crystal  space group  case  method  remark  diffusion barrier along [010] without ZPE correction [eV]  ZPE-corrected diffusion barrier along [010] [eV]
orthorhombic iridium silicide IrSi  Pnma  F$_{\mathrm{i}}$ diffusion, host Si pushed off its site and replaced by F in the relaxed initial state  r2SCAN  not checked against measurements; the barrier along one axis is at rougher settings; one hop wasn't confirmed by a DFT saddle, so a barrier may be higher  0.51  0.49